DFT results

compound & system & method & remark & intensity-weighted centroid of the harmonic frequencies [cm-1] \\
\hline
OH-terminated α-cristobalite SiO$_2$(101) with 4.9 single Si-OH groups per nm² & band of the Si-O stretch of OH bonded to Si (mixed with the bend of OH bonded to Si; motion of the slab's own bonds; 6 modes per cell) at the reacting site before the step O-H* + SiMe3(NMe2) → O-SiMe3* + HNMe2, 1.6 nm² supercell & rev-vdW-DF2 & such values missed their lab check in r2SCAN+rVV10 & 894 \\